SevenNet-l3i5 (machine-learned potential) predicts that TiSnSi₂O₈ (P3m1) (remark: doubtful: the cell and its end members may not have kept one structure) has an energy relative to the composition-weighted average of TiSi₃O₈ and TiSn₃O₈ in their P3m1 forms of 2.012 meV per atom.